crystal & symmetry & method & result \\
\hline
intermetallic PdAg₂Au₃ & P2₁/m & DFT (r2SCAN) & principal EFG component Vzz at the Pd site -1.38 ×10²¹ V/m²; (Vxx − Vyy)/Vzz at the Pd site 0.50; abs(CQ) for Pd 22.1 MHz; highest nuclear quadrupole resonance frequency of palladium 6.34 MHz \\
BaAg₂SiSe₂S₂ & C2 & r2SCAN+rVV10 & principal EFG component Vzz at the Ag site -11.9 ×10²¹ V/m²; (Vxx − Vyy)/Vzz at the Ag site 0.72; principal EFG component Vzz at the Ba site -3.79 ×10²¹ V/m²; (Vxx − Vyy)/Vzz at the Ba site 0.17; abs(CQ) for Ba 21.6 MHz; highest nuclear quadrupole resonance frequency of barium 10.9 MHz \\
MnSeO₄·5H₂O & P1̄ & r2SCAN+U+rVV10 & principal EFG component Vzz at the Se site 1.29 ×10²¹ V/m²; (Vxx − Vyy)/Vzz at the Se site 0.92 \\
neodymium nickel gallium sulfide (Nd₃NiGaS₇) & P6₃ & DFT (r2SCAN) & principal EFG component Vzz at the Ni site 1.06 ×10²¹ V/m²; (Vxx − Vyy)/Vzz at the Ni site 0.00; abs(CQ) for Ni 4.16 MHz; highest nuclear quadrupole resonance frequency of nickel 2.08 MHz; principal EFG component Vzz at the Ga site -0.24 ×10²¹ V/m²; (Vxx − Vyy)/Vzz at the Ga site 0.00 \\
RbPb2BiO4 & C2 & DFT (r2SCAN) & principal EFG component Vzz at the Rb site 5.70 ×10²¹ V/m²; (Vxx − Vyy)/Vzz at the Rb site 0.55; abs(CQ) for Rb 18.4 MHz; highest nuclear quadrupole resonance frequency of rubidium 9.66 MHz; principal EFG component Vzz at the Bi site -72.9 ×10²¹ V/m²; (Vxx − Vyy)/Vzz at the Bi site 0.53 \\
SiB6 & R-3m & DFT (r2SCAN) & principal EFG component Vzz at the Si site 9.27 ×10²¹ V/m²; (Vxx − Vyy)/Vzz at the Si site 0.00 \\
lanthanum iron gallium sulfide (La₃FeGaS₇) & P6₃ & DFT (r2SCAN) & principal EFG component Vzz at the Ga site -0.97 ×10²¹ V/m²; (Vxx − Vyy)/Vzz at the Ga site 0.24; abs(CQ) for Ga 4.00 MHz; highest nuclear quadrupole resonance frequency of gallium 2.02 MHz \\
cesium potassium zinc chloride (CsKZnCl₄) & P2₁/m & r2SCAN+rVV10 & principal EFG component Vzz at the Cs site 3.26 ×10²¹ V/m²; (Vxx − Vyy)/Vzz at the Cs site 0.40; abs(CQ) for Cs 0.270 MHz; highest nuclear quadrupole resonance frequency of cesium 0.057 MHz; principal EFG component Vzz at the K site 1.25 ×10²¹ V/m²; (Vxx − Vyy)/Vzz at the K site 0.95 \\